rev-vdW-DF2 gives the band of the antisymmetric Si-O stretch of O bonded to two Si (one mode per cell) at the reacting site before the step O-SiMe3* + Al2Me6 → O-Al2Me5* + SiMe4 (earlier: SiMe3(NMe2) binds at O-H and loses NMe2 as HNMe2) on α-cristobalite SiO2(101) with 4.9 single silanols per nm² (1.6 nm² cell) (remark: such values missed their lab check in r2SCAN+rVV10) a band position (harmonic approximation) of 1041 cm-1.